Simulation summary

## clean (2 × 1) Si(001) surface, band of the symmetric Si-Cl stretch of Cl bonded to Si (one mode per cell) at the reacting site after the step SiH2Cl2(g) → SiHCl2* + H* (at neighbouring atoms of two dimers in one row (bare Ge and bare Ge)), lateral cell size 2.4 nm²
r²SCAN+rVV10 results
remark: not checked against measurements; this method's intensities are noisy on Si and Ge, and weak ones by twofold or more; the product may have lower forms
IR intensity per cell with the field normal to the surface: 13 km/mol

## α-cristobalite SiO2(101) with 4.9 NH2 per nm², band of the torsion of CH3 bonded to N (one mode per cell) at the reacting site after the step N-H* + Hf(NEtMe)4 → N-Hf(NEtMe)3* + HNEtMe, 1.6 nm² cell
rev-vdW-DF2 results
remark: not checked against measurements; one of several forms of this termination; the product may have lower forms
IR intensity per cell with the field normal to the surface: 2.3 km/mol

## β-Si3N4(0001) with 6.0 NH2 and 6.0 NH per nm², band of the N-H stretch of hydrogen-bonded NH bonded to two Si (the lower in wavenumber of 2 such; one mode per cell) at the reacting site after the step N-H* + SiH2I2 → N-SiH2I* + HI, 1.5 nm² cell
PBEsol results
remark: not checked against measurements; the product may have lower forms
IR intensity per cell with the field normal to the surface: 110 km/mol